According to B2GP-PLYP-D3(BJ)//ωB97X-D3(BJ), the gas-phase dissociative ionization e⁻ + VCl3(OtBu) → VCl2(OtBu) + Cl⁺ + 2 e⁻ (remark: not checked against measurements) has a thermochemical onset at 0 K of 16.28 eV.
At the r²SCAN+rVV10 level, polar orthorhombic (Pca21) HfO2 with La on 6.25% of the cation sites and compensating vacancies on 1.56% of the O sites ((001) film at 0% biaxial strain, one quasi-random Hf30La2O63 cell, single domain, axis 1 the long one and 3 along the polarization as counted from fluorite) (remark: not checked against measurements) shows a stiffness tensor element c44 of 92 GPa, a stiffness tensor element c55 of 85 GPa and a stiffness tensor element c66 of 120 GPa.